{"formula": "F⁻-induced Si–Si bond scission in the silicon model cluster Si(SiH3)2F–SiH3 in water", "case": "3 extra explicit H2O, [etchant] = 1 M, associative pathway", "xc": "DLPNO-CCSD(T)/CBS//B3LYP-D4 plus ωB97M-V/SMD solvation", "remark": "this method missed its lab check", "effective activation Gibbs energy at 25 °C (maximum rise above the lowest preceding minimum, reactants included) [kJ/mol]": 85.5, "decadic logarithm of the Eyring–Polanyi rate per bond in s⁻¹ at 25 °C with etchant at 1 mol dm⁻³": -2.2}
{"formula": "α-GaN", "case": "S_N-N_i, charge 0, Cs symmetry, local vibrational mode: the 3rd highest of 4, an asymmetric Ga-S-Ga stretch, in a phonon gap", "xc": "HSE06 at r²SCAN's lattice", "remark": "its lab check passed, but had no case like this", "harmonic vibrational wavenumber [1/cm]": 522}
{"formula": "W3Ni2N", "sg": "No. 213", "case": "r2SCAN-optimized geometry", "xc": "PBEsol + Boltzmann transport with a constant mean free path", "remark": "the same calculation in r2SCAN missed its lab check", "Hall carrier density at 295 K from the absolute value of the average Hall coefficient [×10²² cm⁻³]": 3.62, "μ_H(295 K) per nm of mean free path [cm² V⁻¹ s⁻¹]": 0.481}
{"formula": "(11-25)[1-100] STGB in hcp Re", "xc": "r2SCAN", "d_min(Re-Re) [angstrom]": 2.49}
{"formula": "4H-SiC", "case": "H_i-N_i, 4H polytype, charge 0, Cs symmetry, local vibrational mode: the 3rd highest of 8, mainly a stretch of C-N", "xc": "r2SCAN", "fraction of the mode's kinetic energy localized on the defect's N atom": 0.49, "squared amplitude of the normalized mass-weighted eigenvector on a C atom 1.09 Å from the defect H": 0.48, "polar angle θ of the displacement relative to c (defect N) [deg]": 75}
{"formula": "β-Si3N4(0001) with surface group densities of 6.0 nm⁻² for OH and 6.0 nm⁻² for NH", "case": "etch step (*N)SiF3 + HF(g) → *NH + SiF4(g) (HF breaking the last Si-N back bond; once the site has reacted with 2 HF), A_cell = 1.50 nm²", "xc": "rev-vdW-DF2//r²SCAN+rVV10", "remark": "r2SCAN+rVV10 missed its lab check on barriers; a higher saddle may lie on the way; the reference surface relaxed to a lower form; the surface is metastable, as it has a lower form", "energy barrier from the adsorbed reactants to the transition state [eV]": 0.92, "transition state energy E_TS referenced to the free reactants [eV]": 0.30, "reverse activation energy relative to the adsorbed products [eV]": 1.24}
{"formula": "low quartz (SiO2)", "case": "C_Si-Cu_i, charge +2, spin 1/2, about C1 symmetry, nucleus: Si with 4 O at 1.59 to 1.68 Å and 1 Cu at 2.61 Å, 2.61 Å from the atom with the most spin", "xc": "DD-PBE0 on HSE06 geometries", "remark": "the isotropic part lacks core polarization", "²⁹Si isotropic hf coupling (A_xx + A_yy + A_zz)/3 [MHz]": 5.96, "silicon-29 dipolar hyperfine coupling constant (A∥ − A_iso)/2 [MHz]": -0.72}
{"formula": "Cu_4 cluster on the clean wurtzite ZnO(10-10) surface", "case": "minimum-energy configuration found, non-reacted with the surface", "xc": "r²SCAN+rVV10", "remark": "this method missed its lab check; the flat form isn't level", "cluster binding energy per atom vs. separated adatoms on the surface (positive = bound) [eV]": 0.80, "binding energy of one atom to the rest of the adsorbed cluster, relative to an isolated adatom (positive if bound) [eV]": 1.07, "E/atom above the bulk metal [eV]": 1.23, "E_b/n relative to isolated gas-phase atoms (positive = bound) [eV]": 2.91, "fragmentation energy, N → 2 + 2 atoms, both fragments adsorbed [eV]": 0.95}
{"formula": "isolated Ga⁰–Nb⁰ atom pair", "case": "lowest state identified, atoms colliding head-on, vs. initial relative kinetic energy", "xc": "scalar-relativistic MP2", "remark": "not checked against measurements; less sure, as one determinant describes the pair poorly", "apsis of the collision at 1 eV [angstrom]": 1.925, "apsis of the collision at 3 eV [angstrom]": 1.800, "apsis of the collision at 10 eV [angstrom]": 1.597}
{"formula": "LiTaO3", "sg": "No. 161", "case": "LiNbO3 prototype, isotropic in-plane tensile strain in (10-10), out-of-plane dimension relaxed", "xc": "r2SCAN", "remark": "past the first instability in r2SCAN", "lowest vibrational frequency of a small supercell biaxially strained by 6% (rigid translations removed, imaginary shown as negative) [THz]": 2.03, "lowest vibrational frequency of a small supercell biaxially strained by 8% (rigid translations removed, imaginary shown as negative) [THz]": 2.02}
{"formula": "the gas-phase reaction AsH2(SH) → AsH2 + SH", "xc": "ωB97M-V//PBE0-D3(BJ)", "remark": "not checked against measurements", "DH_298 (bond dissociation enthalpy) [kJ/mol]": 251.4, "Gibbs free energy of reaction at 298 K and 1 bar [kJ/mol]": 210, "Gibbs free energy of reaction at 500 K and 1 bar [kJ/mol]": 181, "Gibbs free energy of reaction at 700 K and 1 bar [kJ/mol]": 153}
{"formula": "Sb lattice diffusion in face-centred cubic Cu", "xc": "PBEsol", "remark": "the same calculation in r2SCAN missed its lab check", "total activation energy for diffusion [eV]": 1.73}
{"formula": "bare ruthenium(0001)", "case": "reaction HfCp(NMe2)3 → Hf(C5H5)(NMe2)2* + NMe2* (HfCp(NMe2)3 = (cyclopentadienyl)tris(dimethylamido)hafnium) at a full inhibitor layer of CF3COOH (bound by CF3COOH → C2O2F3* + ½ H2; 6.3 per nm²), less one molecule per cell,, in-plane cell area 1.57 nm²", "xc": "r²SCAN+rVV10", "remark": "not checked against measurements; an unconfirmed saddle; the adsorbed precursor is ionized, so this holds only at about one per cell; the inhibitors move aside, over an unknown barrier", "E_a from the adsorbed state [eV]": 1.66}
{"formula": "surface reaction Mo(NH2)I3(ads) + H(ads) → Mo(NH2)I2(ads) + HI(ads) on Mo/N-terminated β-Mo2N(001)", "xc": "optB88-vdW//rev-vdW-DF2", "remark": "this method puts whole depositions too far uphill; the program warned about an electronic state; close to its periodic image, so may depend on the cell's size", "reaction energy relative to isolated adsorbed species, without coadsorbate interactions [eV]": 1.85}
{"formula": "reaction Mo(N(CH3)2)2* + O* → Mo(CH3NCH2)(N(CH3)2)* + OH* on Mo(111)", "xc": "RPBE//rev-vdW-DF2", "remark": "this method puts whole depositions too far uphill", "reaction energy relative to isolated adsorbed species, without coadsorbate interactions [eV]": 0.41}
{"formula": "NiSi", "sg": "No. 62", "case": "freestanding 0.77 nm thick membrane with (100) surface orientation, made, 12 atomic planes, both sides ending in Si 0.87 Å above the adjacent Ni plane as cut, ordered Cl overlayer adsorbed on the upper side at 5.4 atoms nm⁻², current in the [010] direction at 300 K", "xc": "r2SCAN", "remark": "not checked against measurements", "Sharvin conductance per width G_Sh/W at a Fermi-level offset of -0.2 eV [G₀/nm]": 6.24, "Sharvin conductance per width G_Sh/W at a Fermi-level offset of -0.1 eV [G₀/nm]": 5.72, "Sharvin conductance per width G_Sh/W at a Fermi-level offset of +0.1 eV [G₀/nm]": 5.77, "Sharvin conductance per width G_Sh/W at a Fermi-level offset of +0.2 eV [G₀/nm]": 4.62}